## diamond cubic elemental silicon, silicon–indium complex (Siᵢ–In_Si), charge 0, spin 1/2, about Cs symmetry, nucleus: Si with 4 Si at 2.35 to 2.37 Å, 2.8 Å from the atom with the most spin
r2SCAN on HSE06 geometries results
remark: probably depends on the cell's size; the isotropic part lacks core polarization
²⁹Si a_iso: -87.1 MHz
²⁹Si dipolar hyperfine coupling T (A∥ = a_iso + 2T): 0.36 MHz